DFT results

crystal  case  functional  remark  number of broken back bonds in the cell
hydroxylated α-Al2O3(1-102), with 4.1 terminal OH and 4.1 bridging OH per nm², after adsorbing 1.6 HF per nm²  periodic surface cell, 1.22 nm² in area  r2SCAN+rVV10  the starting surface has a lower form  0
(10-10) surface of GaN, capped with one NH2 per top-layer Ga and one H per top-layer N, after uptake of 8.1 HCl per nm²  periodic surface cell, 0.99 nm² in area  r2SCAN+rVV10  -  0